First-principles data

Q: What does r2SCAN give for Zn$_2$InSn$_2$ (space group I4/mmm)?
A: The ΔE$_f$ is 0.15 eV per atom.

Q: What does PBEsol give for MgZr$_2$N (space group C2/m)?
A: The ΔE$_f$ is -0.99 eV per atom.

Task: estimate the PBEsol result for VNi$_2$Sn (space group P2$_1$/m).
Answer: ΔE$_f$ -0.19 eV per atom

Q: What does PET-OMat-S (machine-learned potential) give for ScAs (space group P63/mmc)?
A: The ΔE$_f$ is -1.28 eV per atom.
In the lab, ScAs (NaCl structure, Fm-3m) shows a formation enthalpy of -65.2 kcal/mol.

Task: estimate the HSE06 result for Sr$_2$Hg$_2$InGa$_5$ (space group C2).
Answer: ΔE$_f$ -0.40 eV per atom

Task: estimate the optB88-vdW result for TiNbMn$_4$ (space group F$\bar{4}$3m) (remark: doubtful: it includes the strain energy of another functional's geometry).
Answer: ΔE$_f$ -0.23 eV per atom

Task: estimate the TPSS result for Sc$_2$CoNiZn$_2$ (space group Pmna) (remark: doubtful: it includes the strain energy of another functional's geometry).
Answer: ΔE$_f$ -0.35 eV per atom

Task: estimate the LAK result for Pt$_2$Cu$_4$Al$_9$ (space group P$\bar{3}$m1) (remark: doubtful: it includes the strain energy of another functional's geometry).
Answer: ΔE$_f$ -0.47 eV per atom